Computed values

According to r2SCAN + SOC, C13H14BrNO (P21) has a SOC-corrected r2SCAN band gap of 3.55 eV. According to r2SCAN + SOC, NaMoO3F (P21/m) has a SOC-corrected r2SCAN band gap of 3.63 eV. At the r2SCAN + SOC level, Ca2Te3O8 (C2/c) shows a SOC-corrected r2SCAN band gap of 4.09 eV. At the r2SCAN + SOC level, C4H8N10O6 (P21/c) shows a SOC-corrected r2SCAN band gap of 3.28 eV. According to r2SCAN + SOC, ScSeS (P-1) has a SOC-corrected r2SCAN band gap of 1.32 eV. According to r2SCAN + SOC, Pb2ThCl8 (Cm) has a SOC-corrected r2SCAN band gap of 3.14 eV. According to r2SCAN + SOC, Rb4Ru2OCl10 (I4/mmm) has a SOC-corrected r2SCAN band gap of 0.73 eV. At the r2SCAN + SOC level, KSbPo2 (C2/c) shows a SOC-corrected r2SCAN band gap of 0.32 eV. At the r2SCAN + SOC level, BaPdO2 (Cmcm) shows a SOC-corrected r2SCAN band gap of 1.04 eV. According to r2SCAN + SOC, Cs2RbAlCl6 (Fm-3m) has a SOC-corrected r2SCAN band gap of 5.58 eV. According to r2SCAN + SOC, CaMg2F6 (C2/m) has a SOC-corrected r2SCAN band gap of 7.96 eV. At the r2SCAN + SOC level, Cu2PdCl4 (I4/m) shows a SOC-corrected r2SCAN band gap of 0.72 eV.